First-principles data

| formula | functional | S-O distance to the leaving ligand in the reactant [Å] | total Wiberg-Mayer bond order to the leaving ligand | relaxed force constant of the bond that breaks [N/m] | Bader charge on the leaving ligand in the reactant [e] | electronic dissociation energy to unrelaxed fragments [kJ/mol] |
|---|---|---|---|---|---|---|
| the gas-phase reaction S(OtBu)2 → S(OtBu) + OtBu | PBE0-D3(BJ) | 1.627 | 0.91 | 398 | -0.57 | 277 |